{"compound": "Al4CaS7", "space_group": "Pmn2_1, #31", "system": "hydrogen interstitial, in the growth that favours it most", "method": "r²SCAN with HSE06 band edges", "ΔHf (EF = E_VBM + Eg/2) [eV]": 1.55}
{"compound": "cubic perovskite CaCsF3", "system": "hydrogen interstitial, in the growth that favours it most", "method": "r²SCAN with HSE06 band edges", "ΔHf (EF = E_VBM + Eg/2) [eV]": 1.59}